Si-C bond cleavage of the SiF$_{3}$-CH$_{2}$F cluster by F⁻ in aqueous solution (pristine or plasma-exposed low-k film model), explicit solvation by 3 further H2O, 1 mol dm⁻³ etchant, by an associative mechanism by PBE0-D3(BJ)/SMD//B3LYP-D4 (remark: this method missed its lab check) => Gibbs energy barrier at 25 °C (largest rise from the reactants or any minimum reached first) 117.1 kJ/mol, log10 of the Eyring rate per bond in s⁻¹ (25 °C, 1 mol/L of etchant) -7.7
cubic yttrium oxide (Ia$\bar{3}$), (Hf$_{\mathrm{Y}}$ + Hf$_{\mathrm{Y}}$) complex, charge 0, on the Y site with 6 O at 2.25 to 2.33 Å, atom: Hf with 5 O at 2.06 to 2.34 Å, part of the defect by r²SCAN => Bader charge of Hf (ground state) 1.73 e
TiN(100) (clean surface), surface Ti atom (bonded to 5 N, and to F of the adsorbate; 0.1 Å below the adsorbate-free surface's top heavy atom; one of 2 alike) beside intact adsorbed SiF2, adsorbate coverage of 0.86 per nm² by r2SCAN on r2SCAN+rVV10 geometries => Bader charge of Ti (ground state) 1.87 e, Bader charge of Ti (with the core hole, counting its charge) 1.50 e
diamond cubic silicon, (Pt$_{\mathrm{Si}}$ + Al$_{\mathrm{Si}}$) complex, most stable geometry for each charge state by HSE => relaxation volume (charge +1, Fermi level at the valence band top) 3.6 Å³, relaxation volume (charge +1, Fermi level at the conduction band bottom) 0.7 Å³, slope of the formation energy with tensile biaxial strain in the (001) plane (charge +1, Fermi level at the valence band top) -27 meV/%, slope of the formation energy with tensile strain under uniaxial stress along [110] (charge +1, Fermi level at the valence band top, minimum over orientations) -21 meV/%, slope of the formation energy with tensile strain under uniaxial stress along [110] (charge +1, Fermi level at the valence band top, maximum over orientations) -5 meV/%
zinc-blende InP (F-43m), C on P's site next to Cd on In's site, charge -1, spin 1/2, about C3v symmetry by PBEsol on HSE06 geometries => net spin on all the C atoms 0.49 electrons, net spin on all the Cd atoms 0.05 electrons, net spin on all the In atoms 0.04 electrons, net spin on all the P atoms 0.42 electrons
HZO (Pc), (Ti$_{\mathrm{Hf}}$ + Ga$_{\mathrm{Hf}}$) complex, polar orthorhombic phase, Hf and Zr in alternate (001) planes, charge 0, spin 1/2, about C1 symmetry, nucleus: O with 1 Hf at 2.10 Å, 1 O at 2.17 Å, 1 Ti at 2.17 Å and 1 Zr at 2.22 Å, 2.17 Å from the atom with the most spin by r2SCAN on HSE06 geometries (remark: a lower, rearranged state exists; in a test radical the isotropic part was over 25% off the all-electron value) => isotropic ¹⁷O hyperfine coupling a -93.6 MHz, axial ¹⁷O hyperfine coupling b (A∥ = a + 2b) -73.4 MHz
polar orthorhombic (Pca21) HfO2 with Ti on 12.5% of the cation sites, (001) film at -2% biaxial strain, one quasi-random Hf28Ti4O64 cell, uniform polarization reversal with the polar and spacer layers swapping roles by r2SCAN+rVV10 (remark: this method missed its lab check; real films switch at far lower fields) => intrinsic coercive field from the path's steepest slope (forward) 19.9 MV/cm, intrinsic coercive field from the path's steepest slope (backward) 19.5 MV/cm
amorphous mixed oxide of indium, gallium and zinc in the atomic proportions 2:1:2, Zn atom (bonded to 4 O; 3.48 Å from the defect) at an O vacancy with one H 2.9 Å away (charge -1; as H on metal; the missing O was bonded to 2 Ga and 1 Zn; the metals nearest to the vacant site are In at 2.1 Å, In at 2.1 Å, Zn at 2.2 Å, Zn at 3.3 Å and Ga at 3.4 Å) by HSE06 on r2SCAN geometries (remark: such values missed their lab check; a learned potential made the glass; it may ionize in a larger cell; metals trap two of the electrons, and in HSE06 such forms are almost never as stable as charge +1; includes a lasting rearrangement of the glass) => quadrupole coupling C_Q of ⁶⁷Zn 21.1 MHz
Cl transfer from adsorbed SiClCH3 to the Ni/Si-terminated NiSi(010) surface (unit cell with b < a < c) to give SiCH3* and Cl* by rev-vdW-DF2 (remark: not checked against measurements) => reaction energy (each species adsorbed separately) -0.25 eV
bare (010)-oriented β-Ga$_{2}$O$_{3}$ surface, Si atom (in C3H9Si; bonded to 3 C, and to O of the surface) of reacted SiHMe3 (split into C3H9Si (on O) and H (on Ga)), adsorbate coverage of 0.73 per nm² by HSE06 ΔSCF on r2SCAN+rVV10 geometries (remark: its lab check passed, but had no case like this; the surface is metastable, as it has a lower form; other products may be lower) => core-level Si 2p3/2 binding energy (from the vacuum level of the adsorbate-free surface, calibrated to one measured line) 106.58 eV
hexagonal gallium nitride, (Mn$_{\mathrm{Ga}}$ + Li$_{\mathrm{Ga}}$) complex, charge -2, spin 2, about Cs symmetry, nucleus: Li with 4 N at 2.02 to 2.16 Å, part of the defect, 3.07 Å from the atom with the most spin by HSE => principal ⁷Li hyperfine value (smallest in size) -0.83 MHz, principal ⁷Li hyperfine value (middle in size) -1.08 MHz, principal ⁷Li hyperfine value (largest in size) 2.14 MHz
3C-silicon carbide, Au$_{\mathrm{C}}$, charge state +1 by r²SCAN (remark: rough, as its electronic state depends on the k-points) => distance from Au to Si (the 3 nearest Si) 2.32 Å, stretching force constant between Au and Si (the 3 nearest Si) 10.0 eV/Å², distance from Au to Si (the 4th nearest Si) 2.34 Å, stretching force constant between Au and Si (the 4th nearest Si) 10.8 eV/Å²
near-interfacial O_i defect in an a-HfO$_{2}$/a-InGa$_{3}$Zn$_{2}$O$_{8}$ stack, depth 0.1 Å in amorphous HfO$_{2}$ measured from interface 2, bonds to 1 In and 2 O in the +2 charge state and to 2 Ga, 1 In and 1 Zn in the -2 state by r²SCAN (remark: one site in one model; the glass itself may hold the carrier; the defect moves or rebonds away from this site; the same calculation in HSE06 missed its lab check) => transition level above valence band of amorphous InGa3Zn2O8 (0/-2) 1.33 eV
Si$_{2}$Cl$_{6}$* → 2 SiCl$_{3}$* on mixed Co/Si-terminated CoSi(100) with 3.4 PF$_{3}$/nm² preadsorbed, in-plane cell area 1.17 nm² by r2SCAN+rVV10//rev-vdW-DF2 (remark: the same calculation in rev-vdW-DF2 missed its lab check on clean surfaces' barriers; the barrier may be far too high, as the path may not begin at the reactant's lowest pose; the slab's lower magnetic state isn't used; further bonds break past the saddle) => activation barrier from the adsorbed reactant 2.03 eV, energy of the transition state relative to the gas-phase reactant 0.80 eV, energy of the transition state less that on the clean surface, both relative to the gas 2.31 eV
tantalum disilicide (P6$_{2}$22), Re$_{\mathrm{Si}}$ by optB86b-vdW on r2SCAN geometries (remark: not checked against measurements) => solution energy (against bulk Re and bulk Si) 2.24 eV
surface reaction cyclo[CCHCHCHCHCH](ads) → cyclo[CCCHCHCHCH](ads) + H(ads) on Rh(100) by RPBE//rev-vdW-DF2 (remark: not checked against measurements) => reaction energy (each species adsorbed separately) -0.18 eV
tantalum diboride (P6/mmm), Mn$_{\mathrm{Ta}}$ by r²SCAN => Bader charge of Mn 1.05 e, magnetic moment of Mn 3.53 μB, relaxation volume -1.3 Å³, shortest Mn-B distance 2.41 Å, shortest Mn-Ta distance 3.09 Å
P21/c HfO$_{2}$ with 6.25% of the cations replaced by Mg and 6.25% by Mo, zero stress, one Hf$_{28}$Mg$_{2}$Mo$_{2}$O$_{64}$ special quasirandom structure (SQS) by HSE06 on r2SCAN+rVV10 geometries (remark: not checked against measurements) => highest filled level relative to the polar Pca21 phase's (aligned at the anions) 0.02 eV, lowest empty level relative to the polar Pca21 phase's (aligned at the anions) -0.10 eV
tungsten (Pm$\bar{3}$n), Bi diffusing by the vacancy mechanism, on the W sublattice, in a pair with one W vacancy by RPBE on r2SCAN geometries (remark: not checked against measurements) => migration barrier (along [010]) 3.80 eV, upper bound on the migration barrier (in all three dimensions) 3.91 eV, top of the highest hop in which the guest moves (above the lowest guest-vacancy pair) 2.60 eV, solute-vacancy binding energy (positive if they attract) 1.81 eV
a-InGaZnO$_{4}$ surface at a coverage of 6.9 OH/nm², band of the C-N stretch of NH bonded to C and Si (mixed with the rock of CH3 bonded to C; Si-N stretch of NH bonded to C and Si; one mode per cell) at the reacting site before the step O-H* + O-SiH2(NHtBu)* → (O)2SiH2* + tBuNH2 (earlier: SiH2(NHtBu)2 binds at O-H and loses NHtBu as tBuNH2), in-plane cell area of 1.2 nm² by GGA-PBEsol (remark: not checked against measurements; one small patch, and a learned potential made the glass) => infrared intensity (per cell, field normal to the surface) 3.6 km/mol
reaction Al(dmap)* → Al* + dmap* on Al-terminated Ni2Al3(10-11), dmap: 1-dimethylamino-2-propoxide by rev-vdW-DF2 (remark: DFT didn't follow the whole path) => Al-N distance in the transition state (breaking bond) 3.06 Å, magnitude of the transition state's imaginary frequency (rigid slab) 24 cm-1, net Bader charge on the adsorbate in the transition state -0.82 e, zero-point correction to the forward barrier -0.06 eV
amorphous InGaO_x (In/Ga = 1/2), O atom (bonded to 2 Ga; to 1 In and 2 Ga without the defect; 3.71 Å from the defect) at an O vacancy holding two H (charge 0; as two H on metals; the missing O was bonded to 2 In and 1 Ga; nearest metals Ga at 1.9 Å, Ga at 2.7 Å, In at 2.9 Å, Ga at 3.2 Å and In at 3.3 Å) by HSE06 on r2SCAN geometries (remark: such values missed their lab check; a learned potential made the glass) => quadrupole coupling C_Q of ¹⁷O 4.09 MHz
interstitial H near the interface of ZrO2/SiO2 on Si(001), 0.4 Å into the amorphous ZrO2 from interface 2, the first interface of SiO2 with ZrO2, bonded to 1 O at charge +1, bonded to 2 Zr at charge -1 by TASK (remark: one site in one model; one charge is only metastable; includes a wider rearrangement of the stack; the H stays a proton, with its electrons on the stack's own atoms; the same calculation in HSE06 missed its lab check) => transition level above valence band of Si (+1/0) 1.24 eV
hafnium silicate (I4$_{1}$/amd), (Ti$_{\mathrm{Hf}}$ + La$_{\mathrm{Hf}}$) complex, charge +1, spin 1, about C1 symmetry, nucleus: Ti with 7 O at 1.91 to 2.10 Å, part of the defect, 3.03 Å from the atom with the most spin by PBEsol on HSE06 geometries (remark: transition-metal guests' couplings missed their lab check) => isotropic ⁴⁷Ti hyperfine coupling a -0.02 MHz, axial ⁴⁷Ti hyperfine coupling b (A∥ = a + 2b) 0.04 MHz
Ce-doped rutile TiO$_{2}$ (1 Ce replacing Ti in 16 formula units), stress-free, space group Cm, the ideal rutile cell's axes a ≤ b by GGA-PBEsol (remark: not checked against measurements; the rutile cell can't hold a distortion that may lower it; its symmetry isn't settled) => lattice constant a 4.622 Å, lattice constant b 4.622 Å, lattice constant c 2.993 Å, volume per formula unit 31.97 Å³, largest deviation of a cell angle from 90° 0.5 degrees
amorphous GaZnO_x (Ga/Zn = 1/5), H atom (of a hydroxyl; nearest O at 0.974 and 2.10 Å; its O has Zn at 2.16 Å (which has 4 O), Zn at 2.19 Å (4 O), Zn at 2.19 Å (4 O)) at interstitial H (charge -1; as a hydroxyl; nearest metals Zn at 2.3 Å, Zn at 2.5 Å, Zn at 2.8 Å, Zn at 3.0 Å and Zn at 3.4 Å) by r²SCAN (remark: such values missed their lab check, which had only other elements; a learned potential made the glass; metals trap two of the electrons, and in HSE06 such forms are almost never as stable as charge +1; includes a lasting rearrangement of the glass) => quadrupole coupling C_Q of ²H 0.278 MHz, field-gradient asymmetry η 0.02
clean ZrN(100) surface with an adsorbed Nb_4 cluster, adsorption only, no surface reaction by RPBE (remark: the same calculation in r2SCAN+rVV10 missed its lab check; the program warned about an electronic state) => energy of the heaped or upright form less the flat-lying form 2.49 eV
one adsorbed C atom on the bare (110) surface of GaAs by r2SCAN+rVV10 (remark: not checked against measurements; the adatom is metastable, as it's lower once it enters or rearranges the surface) => adsorption energy from the free atom (negative if bound) -3.872 eV
alpha-quartz silica, (O$_{\mathrm{i}}$ + S$_{\mathrm{O}}$) complex, most stable geometry for each charge state by HSE (remark: not checked against measurements) => lowest principal value of the elastic dipole (positive if it expands the crystal) (charge -2, Fermi level at the valence band top) 8.0 eV, middle principal value of the elastic dipole (positive if it expands the crystal) (charge -2, Fermi level at the valence band top) 10.4 eV, highest principal value of the elastic dipole (positive if it expands the crystal) (charge -2, Fermi level at the valence band top) 17.3 eV
monoclinic hafnium oxide (P2$_{1}$/c), (Sn$_{\mathrm{Hf}}$ + C$_{\mathrm{O}}$) complex, O site surrounded by 3 Hf atoms averaging 2.08 Å away, m$_{tot}$(q = 0) = 2 μB, m$_{tot}$(q = -1) = 1 μB, q = -1 not in its ground-state configuration by HSE (remark: one charge is never the lowest (negative U); the spin is unsure; the host also self-traps holes; such energies were too low in their lab check) => vertical emission energy if radiative (hole capture at charge -1) 2.13 eV, vertical photoionization energy (hole release from charge 0) 4.22 eV
the reactant complex of the gas-phase abstraction Co(tmeda)Cl2 + CH3 → Co(CH3N(CH2)CH2CH2N(CH3)CH3)Cl2 + CH4, triplet; tmeda: tetramethylethylenediamine by ωB97X-D3(BJ) (remark: spin-contaminated) => entropy at 298 K and 1 bar relative to the separated reactants -167.2 J/(mol K), Co-C distance (additional bond between the two reactants) 1.99 Å, Co-C Mayer bond order (additional bond between the two reactants) 0.88, total Hirshfeld charge on the first reactant's atoms 0.02 e, net spin population on the first reactant's atoms 2.33
gaseous MoEtCl, name: chloro(ethyl)molybdenum by G0W0@ωB97X-D3(BJ)//ωB97X-D3(BJ) (remark: not checked against measurements) => binding energy of occupied level 7 (counted from the highest, with levels of like energy grouped) 11.3 eV, binding energy of occupied level 8 (counted from the highest, with levels of like energy grouped) 11.8 eV, binding energy of occupied level 9 (counted from the highest, with levels of like energy grouped) 13.4 eV, binding energy of occupied level 10 (counted from the highest, with levels of like energy grouped) 14.2 eV, binding energy of occupied level 11 (counted from the highest, with levels of like energy grouped) 15.7 eV, binding energy of occupied level 12 (counted from the highest, with levels of like energy grouped) 16.3 eV